Formula; Space group; Case; Functional; Remark; Result
a-InGaZnO₄ (cooling rate 3 K/ps); -; O atom (bonded to 1 In and 3 Ga at 1.84 to 2.33 Å), melt-quench model no. 8, without defects; HSE06 on r2SCAN geometries; "such values missed their lab check; a learned potential made the glass"; ¹⁷O quadrupole coupling constant (C_Q) 3.62 MHz
hexagonal gallium nitride GaN; P6₃mc; wurtzite, (10-11)[-12-10] shear, all other stress components relaxed; DFT (r2SCAN); this method missed its lab check; "theoretical strength in shear τ_th (first local maximum of the Cauchy stress) 24.1 GPa; ratio of ideal shear strength to shear modulus 0.221"
the gas-phase ion-pair formation e⁻ + GeH3Ph → GeH2Ph⁺ + H⁻ + e⁻; -; -; B2GP-PLYP-D3(BJ)//ωB97X-D3(BJ); not checked against measurements; thermochemical threshold E_th(0 K) 9.64 eV
clean (0001) face of Al₂O₃ in the alpha phase; -; "surface Al atom (bonded to 3 O, and to O of the adsorbate; 0.3 Å above the adsorbate-free surface's top heavy atom) beside intact adsorbed SiMe3(OMe), surface coverage 0.73 nm⁻²"; HSE06 ΔSCF on r2SCAN+rVV10 geometries; "its lab check passed, but had no case like this; its calibration, in a metal, may not carry over; at best metastable, as a reacted form is lower"; Al 2p3/2 binding energy (referenced to the vacuum level of the adsorbate-free surface, calibrated to one measured line) 78.38 eV
Mo/o-Hf₀.₅Zr₀.₅O₂/Mo stack in short circuit ((001)-oriented Pca2_1 film, (110)-oriented metal); -; 8 cation planes thick, ordered alloy, bcc Mo strained to fit the film, abrupt single-domain model, polarization counted from cubic fluorite, polarized from bottom to top, with one O vacancy in the outermost layer at the top interface, one per 79 Å², neutral cell, planes counted from the interface that the polarization points away from; r2SCAN+rVV10; not checked against measurements; "layer-resolved density of states at E_F for cation layer 1 0.090 per eV per cation; layer-resolved density of states at E_F for cation layer 2 0.0053 per eV per cation; layer-resolved density of states at E_F for cation layer 3 0.00029 per eV per cation; layer-resolved density of states at E_F for cation layer 4 2.4e-05 per eV per cation; layer-resolved density of states at E_F for cation layer 5 5.8e-05 per eV per cation; layer-resolved density of states at E_F for cation layer 6 0.00070 per eV per cation"
two-atom system of uncharged Cd and Sb in free space; -; lowest-energy spin-unrestricted solution found; scalar-relativistic r2SCAN; -; "number of excess majority-spin electrons at a distance of 0.35 Å 3; number of excess majority-spin electrons at a distance of 0.4 Å 3; number of excess majority-spin electrons at a distance of 0.45 Å 3; number of excess majority-spin electrons at a distance of 0.6 Å 1; number of excess majority-spin electrons at a distance of 0.7 Å 1; number of excess majority-spin electrons at a distance of 0.8 Å 1"
pseudomorphic Ru film on Ir(111); -; 2-ML overlayer; r2SCAN+rVV10; -; "E_vac − E_F 5.14 eV; nearest-neighbor distance from the first layer to substrate Ir 2.68 Å; net Bader charge per atom of the first layer 0.17 e; absolute Hirshfeld spin moment per atom of the top layer 0.00 μB; surface-layer d-band centre with respect to the Fermi level -1.65 eV"
clean NiSi(010) surface (indexed in Pnma with b as the shortest axis); -; "Br atom (in Br3Si; bonded to Si, and to Ni of the surface) of reacted SiBr4 (split into Br3Si (on Ni and Si) and Br (on Si)), surface coverage 0.89 nm⁻²"; r2SCAN+rVV10; "the thin slab distorts; the surface is metastable, as it has a lower form; other products may be lower"; "d_Br-Si 2.32 Å; Br(adsorbate)-Ni(surface) bond distance 2.53 Å; vertical position with respect to the top non-H surface atom prior to adsorption 2.5 Å"
one Cr atom on an ideal, vacancy-free GaS ML membrane (freestanding); -; -; RPBE on r2SCAN+rVV10 geometries; not checked against measurements; "permeation barrier across the sheet, referenced to the landing site 1.09 eV; energy barrier for passing through the monolayer from its lowest-energy site 1.23 eV"
sinoite (Si₂N₂O); -; O vacancy defect, overall spin moment 0 μB when the defect charge is 0, 1 μB when it is -1; DD-r2SCAN; -; "offset ΔQ of the potential energy curve minima for charge states 0 and -1 1.59 amu^½ Å; ΔR_max between charge states 0 and -1 0.19 Å"
crystalline germanium (Fd-3m) doped to 1.4×10²¹ cm⁻³ with substitutional lead (3.12 atomic percent); -; periodic dopants in charge state q = 0, undoped lattice parameters from r2SCAN; DFT (r2SCAN); not checked against measurements; calculated bandgap variation arising from impurity-induced lattice strain alone -0.070 eV
gas-phase reaction SiHMe3 + H2O → SiMe3(OH) + H2; -; -; PBE0-D3(BJ); "not checked against measurements; the barrier from the reactants' complex may be much higher"; "enthalpy of activation at 298 K (one step, relative to separated reactants) 146.3 kJ/mol; activation entropy ΔS‡ at 298 K and 1 bar, elementary step, referenced to the isolated reactants -141 J/(mol K)"